{"formula": "In2AlNAs2", "sg": "No. 164", "xc": "BEEF-vdW", "density of states within about 0.2 eV of the Fermi level [states/eV per atom]": 0.391}
{"formula": "KBa2O6Br", "sg": "No. 148", "xc": "r²SCAN", "onset of strong absorption (10 per μm) [eV]": 3.786, "reflectance at 589 nm [%]": 11.23, "refractive index at 589 nm": 2.008, "extinction coefficient at 589 nm": 0.000, "refractive index at 193 nm": 2.479, "extinction coefficient at 193 nm": 0.430}
{"formula": "KNbO3", "sg": "No. 38", "case": "strained +1.5% in shear between [001] and [100]", "xc": "PBEsol", "remark": "doubtful", "hole mass (harmonic mean over directions) [m_e]": 1.589}
{"formula": "LiFe2B2", "sg": "No. 139", "case": "in the MgFe2B2 lattice", "xc": "HSE06", "net magnetic moment [μB per atom]": 0.0}